Be6Hg2Mg3Te12Zn (#8) by r2SCAN+SOC (remark: doubtful: it includes the strain energy of another functional's geometry) => alloy formation enthalpy from the P3m1 parent compounds Be3HgZn2Te6 and Be3HgMg2Te6 2.493 meV atom⁻¹
Be3HgMgTe6Zn (#8) by HSEsol (remark: doubtful: it includes the strain energy of another functional's geometry) => alloy formation enthalpy from the P3m1 parent compounds Be3HgZn2Te6 and Be3HgMg2Te6 3.220 meV atom⁻¹